UPt3 (P63/mmc) was studied in DFT-r2SCAN, where its magnetic moment equals 0.46 μ_B/atom.
The (101) surface of TaCo8 (I4/mmm) (9.6 Å film) was studied in HSEsol, where its magnetic moment equals 1.45 μ_B/atom.
Ho₂CF₂ (P3̄m1, #164) was studied in v2-sregTM, where its magnetic moment equals 1.60 μ_B/atom.
Cr₅Al (110) (P4/mmm, #123) (8.1 Å thick layer) was studied in DFT-PBEsol (remark: doubtful), where its magnetic moment equals 0.30 μ_B/atom.